Computed values

| Compound | System | Theory | Remark | Result |
|---|---|---|---|---|
| amorphous Hf2Si2O5N2 | one H2 molecule, at one cell's bottleneck, in a ring of 1 Hf, 5 Si, 4 N and 2 O atoms, centred 1.98 Å from the nearest atom of the undisturbed glass, closest contact H to O 2.15 Å, at the transition state | r²SCAN+rVV10 | a learned potential made the glass | atoms-in-molecules (AIM) net molecular charge -0.01 e; internuclear distance of the molecule's bond 0.732 Å; largest single-atom displacement of the glass network 0.26 Å; host strain energy 0.19 eV |
| amorphous GeSe2 | one Cl2 molecule, at one cell's lowest site, centred 3.25 Å from the nearest atom of the undisturbed glass, closest contact Cl to Se 2.69 Å, at rest | r²SCAN+rVV10 | a learned potential made the glass; for the intact gas, which may also react with the glass; the gas is partly an ion, which semilocal DFT favours | atoms-in-molecules (AIM) net molecular charge -0.34 e; internuclear distance of the molecule's bond 2.159 Å; largest single-atom displacement of the glass network 0.40 Å; host strain energy 0.12 eV |
| amorphous phase of GeO₂ | one NH3 molecule, at rest in the lowest-energy site of one cell, centered 2.49 Å from the nearest atom of the pristine glass, shortest contact H–O 1.98 Å | r²SCAN+rVV10 | a learned potential made the glass | atoms-in-molecules (AIM) net molecular charge 0.18 e; bond length (maximum over the molecule's bonds) 1.026 Å; largest single-atom displacement of the glass network 0.42 Å; host strain energy 0.96 eV |
| amorphous phase of GeS₂ | one NH3 molecule, at rest in the lowest-energy site of one cell, centered 2.07 Å from the nearest atom of the pristine glass, shortest contact N–Ge 1.98 Å | r²SCAN+rVV10 | a learned potential made the glass; bonds of the glass change | atoms-in-molecules (AIM) net molecular charge 0.14 e; bond length (maximum over the molecule's bonds) 1.040 Å; largest single-atom displacement of the glass network 1.21 Å; host strain energy 0.96 eV; residual E_strain (gas removed) 0.42 eV |
| amorphous Y2Si2O7 | one H2 molecule, at one cell's bottleneck, in a ring of 3 Y, 2 Si and 5 O atoms, centred 1.8 Å from the nearest atom of the undisturbed glass, closest contact H to O 1.93 Å, at the transition state | r²SCAN+rVV10 | a learned potential made the glass; bonds of the glass change | atoms-in-molecules (AIM) net molecular charge -0.03 e; internuclear distance of the molecule's bond 0.743 Å; largest single-atom displacement of the glass network 0.59 Å; host strain energy 0.62 eV |
| amorphous phase of La₂Si₂O₇ | one H2O molecule, at rest in the lowest-energy site of one cell, centered 1.25 Å from the nearest atom of the pristine glass, shortest contact H–O 1.49 Å | r²SCAN+rVV10 | a learned potential made the glass; bonds of the glass change; for the intact gas, which may also react with the glass; counted from a lower form of the glass | atoms-in-molecules (AIM) net molecular charge -0.05 e; bond length (maximum over the molecule's bonds) 1.023 Å; largest single-atom displacement of the glass network 2.23 Å; host strain energy 0.36 eV |
| amorphous phase of MgSiO₃ | one triplet O2 molecule, at one cell's bottleneck, in a ring of 4 Mg, 2 Si and 6 O atoms, centred 1.98 Å from the nearest atom of the undisturbed glass, closest contact O to Mg 2.11 Å, at the transition state | r²SCAN+rVV10 | a learned potential made the glass; bonds of the glass change; the search can miss sites where the gas takes an electron or reacts; counted from a lower form of the glass; the gas is partly an ion, which semilocal DFT favours | atoms-in-molecules (AIM) net molecular charge -0.34 e; molecular spin moment ratio μ_mol/μ_free 0.84; internuclear distance of the molecule's bond 1.256 Å; largest single-atom displacement of the glass network 0.98 Å; host strain energy 1.31 eV |
| amorphous phase of As₂Se₃ | one HF molecule, transition state at a single cell's bottleneck: centre to nearest atom of the empty glass 2.06 Å, shortest guest–glass separation H···Se 2.03 Å | r²SCAN+rVV10 | a learned potential made the glass; a lower path may be missing | atoms-in-molecules (AIM) net molecular charge -0.13 e; internuclear distance of the molecule's bond 0.981 Å; largest single-atom displacement of the glass network 0.82 Å; host strain energy 0.45 eV |
| amorphous phase of ZrSiO₄ | one triplet O2 molecule, at one cell's bottleneck, in a ring of 2 Zr, 4 Si and 6 O atoms, centred 1.7 Å from the nearest atom of the undisturbed glass, closest contact O to O 2.41 Å, at the transition state | r²SCAN+rVV10 | a learned potential made the glass; the search can miss sites where the gas takes an electron or reacts | atoms-in-molecules (AIM) net molecular charge -0.11 e; molecular spin moment ratio μ_mol/μ_free 0.96; internuclear distance of the molecule's bond 1.231 Å; largest single-atom displacement of the glass network 0.76 Å; host strain energy 1.12 eV |